Calculated properties

gaseous Sb(NH2)3 (name: triamidoantimony) was studied in binary-encounter-Bethe (BEB) theory on G0W0 levels//ωB97X-D3(BJ) (remark: not checked against measurements), where its k_ion (Maxwellian electrons, kBT = 2 eV) equals 5.7e-16 m³/s, its k_ion (Maxwellian electrons, kBT = 3 eV) equals 3.9e-15 m³/s, its k_ion (Maxwellian electrons, kBT = 5 eV) equals 2.2e-14 m³/s and its k_ion (Maxwellian electrons, kBT = 10 eV) equals 1e-13 m³/s. the surface reaction NiCl2(ads) + Si(CH3)3(ads) → NiCl(ads) + SiCl(CH3)3(ads) on Ni(111) was studied in RPBE//rev-vdW-DF2 (remark: only an estimate, as no saddle converged), where its transition-state energy relative to the separately adsorbed reactants equals 1.70 eV. Within r2SCAN+rVV10, In(CH3)3 adsorbed on the clean RuO2(110) surface (coverage 0.85 per nm², reacted: split into InC2H6 (on O) and CH3 (on O), 1 In-C bond opened) (remark: this method missed its lab check; the slab's magnetism is unchecked; the slab's magnetism is probably much exaggerated; other products may be lower) is found to have an energy change on reactive adsorption of the gas-phase molecule (negative if exothermic) of -3.26 eV. the dissociation of adsorbed SiBrCH3 into adsorbed SiCH3 and Br on Mo(110) was studied in optB88-vdW//rev-vdW-DF2 (remark: not checked against measurements), where its reaction energy at infinite separation of the adsorbed species equals -1.79 eV.